1. TaCoGe (F-43m): r²SCAN shear modulus 115 GPa, Young's modulus 291 GPa, Poisson ratio 0.26, density 11.4 g/cm³, hydrostatic bulk modulus 206 GPa, universal anisotropy index 0.01
2. Rb₅Au₃O₂ (Pbam): r2SCAN+rVV10 shear modulus 13.1 GPa, Young's modulus 33.5 GPa, Poisson ratio 0.28, density 6.03 g/cm³, hydrostatic bulk modulus 24.8 GPa, universal anisotropy index 0.71
3. Sc₂MnAg (P4/mmm): r²SCAN shear modulus 33.2 GPa, Young's modulus 86.6 GPa, Poisson ratio 0.30, density 5.34 g/cm³, hydrostatic bulk modulus 74.0 GPa, universal anisotropy index 0.76
4. Ti2NbP (Cmcm): r²SCAN shear modulus 91.4 GPa, Young's modulus 233 GPa, Poisson ratio 0.28, density 5.86 g/cm³, hydrostatic bulk modulus 173 GPa, universal anisotropy index 0.09
5. Nd2Cu(SO4)2(TeO3)2 (P-1): r²SCAN shear modulus 30.1 GPa, Young's modulus 75.8 GPa, Poisson ratio 0.26, density 5.01 g/cm³, hydrostatic bulk modulus 49.6 GPa, universal anisotropy index 1.1
6. Ba3VO5 (P4/ncc): r2SCAN+U shear modulus 31.7 GPa, Young's modulus 81.9 GPa, Poisson ratio 0.29, density 5.69 g/cm³, hydrostatic bulk modulus 63.9 GPa, universal anisotropy index 0.75
7. Y₃Se (R-3m): r2SCAN+rVV10 shear modulus 33.1 GPa, Young's modulus 82.6 GPa, Poisson ratio 0.25, density 4.83 g/cm³, hydrostatic bulk modulus 54.0 GPa, universal anisotropy index 1.3
8. Ca₂Zn (I4/mcm): r²SCAN shear modulus 13.6 GPa, Young's modulus 35.1 GPa, Poisson ratio 0.29, density 2.60 g/cm³, hydrostatic bulk modulus 27.9 GPa, universal anisotropy index 0.12
9. SrTiSi₂O₇ (C2): r²SCAN shear modulus 74.1 GPa, Young's modulus 190 GPa, Poisson ratio 0.28, density 3.86 g/cm³, hydrostatic bulk modulus 141 GPa, universal anisotropy index 0.94
10. Y₃Ni₄Si₄ (Immm): r²SCAN shear modulus 57.5 GPa, Young's modulus 150 GPa, Poisson ratio 0.30, density 5.61 g/cm³, hydrostatic bulk modulus 125 GPa, universal anisotropy index 0.18
11. YTaGe (P4/nmm): r²SCAN shear modulus 62.2 GPa, Young's modulus 158 GPa, Poisson ratio 0.27, density 8.98 g/cm³, hydrostatic bulk modulus 111 GPa, universal anisotropy index 1.8
12. MgZr3Co4 (R-3m): r²SCAN shear modulus 72.9 GPa, Young's modulus 184 GPa, Poisson ratio 0.26, density 7.06 g/cm³, hydrostatic bulk modulus 128 GPa, universal anisotropy index 0.01
13. Mn₂FeNi₉ (P4/mmm): r²SCAN shear modulus 104 GPa, Young's modulus 266 GPa, Poisson ratio 0.28, density 8.69 g/cm³, hydrostatic bulk modulus 198 GPa, universal anisotropy index 1.0
14. SrCa₂Mg₉ (R-3m): r²SCAN shear modulus 22.0 GPa, Young's modulus 53.6 GPa, Poisson ratio 0.22, density 1.91 g/cm³, hydrostatic bulk modulus 31.7 GPa, universal anisotropy index 0.18
15. YIrZn4 (F-43m): r²SCAN shear modulus 67.4 GPa, Young's modulus 173 GPa, Poisson ratio 0.28, density 9.84 g/cm³, hydrostatic bulk modulus 133 GPa, universal anisotropy index 0.01
16. SrPtAl (Pbcm): r²SCAN shear modulus 27.9 GPa, Young's modulus 73.7 GPa, Poisson ratio 0.32, density 7.48 g/cm³, hydrostatic bulk modulus 64.2 GPa, universal anisotropy index 1.3
17. Mg₂MnNb₂O₈ (C2/c): r2SCAN+U shear modulus 63.7 GPa, Young's modulus 166 GPa, Poisson ratio 0.31, density 4.68 g/cm³, hydrostatic bulk modulus 141 GPa, universal anisotropy index 0.22
18. La₈GaAl₂ (C2/m): r²SCAN shear modulus 13.4 GPa, Young's modulus 35.9 GPa, Poisson ratio 0.34, density 5.94 g/cm³, hydrostatic bulk modulus 37.6 GPa, universal anisotropy index 2.0
19. Ba8Sr2Zn (Immm): r²SCAN shear modulus 5.2 GPa, Young's modulus 13.3 GPa, Poisson ratio 0.27, density 3.42 g/cm³, hydrostatic bulk modulus 9.4 GPa, universal anisotropy index 2.1
20. YSc₃Ni₂ (Pmc2₁): r²SCAN shear modulus 27.1 GPa, Young's modulus 72.3 GPa, Poisson ratio 0.34, density 4.60 g/cm³, hydrostatic bulk modulus 73.4 GPa, universal anisotropy index 0.28
21. BaAgAu₄In₂ (R-3m): r²SCAN shear modulus 12.0 GPa, Young's modulus 34.0 GPa, Poisson ratio 0.41, density 11.3 g/cm³, hydrostatic bulk modulus 64.7 GPa, universal anisotropy index 14
22. EuNiGe (P2₁/c): r²SCAN shear modulus 28.1 GPa, Young's modulus 73.3 GPa, Poisson ratio 0.30, density 7.74 g/cm³, hydrostatic bulk modulus 60.8 GPa, universal anisotropy index 0.62
23. WPt₂Au (P4/mmm): r²SCAN shear modulus 76.0 GPa, Young's modulus 206 GPa, Poisson ratio 0.35, density 20.1 g/cm³, hydrostatic bulk modulus 232 GPa, universal anisotropy index 0.35
24. Mg₃Pd₂Sn (P4/mmm): r²SCAN shear modulus 19.9 GPa, Young's modulus 54.7 GPa, Poisson ratio 0.37, density 6.13 g/cm³, hydrostatic bulk modulus 71.9 GPa, universal anisotropy index 0.50